First-principles data

monoclinic Zn₂P₂O₇ in P2₁/c, no. 14 / r²SCAN / electron band mass 0.43 m_e
SrHfP2O8 in P-3m1 / BEEF-vdW / electron band mass 0.77 m_e
orthorhombic ZrGeO₄ in Cmmm, no. 65 / GGA-PBEsol / electron band mass 0.37 m_e
tetragonal LiAgB₂S₄ in I-4, no. 82, applied [110]–[001] shear of +1.12% / GGA-PBEsol / electron band mass 0.45 m_e
orthorhombic Y₂ScGaN₄ in Pmm2, no. 25 / GGA-PBEsol / electron band mass 0.21 m_e
Mg2SiO4 in P-3m1, -1.6% biaxial strain in the (0001) plane / MS2 / electron band mass 0.41 m_e
rhombohedral HgZnO₂ in R-3m, no. 166, (10-10) biaxial strain, ε = -2.4% / SCAN (remark: doubtful: a label or description may not fit the structure that was computed) / electron band mass 0.42 m_e
CsCdCoH6 in P312, at 9 GPa / AM05 / electron band mass 0.82 m_e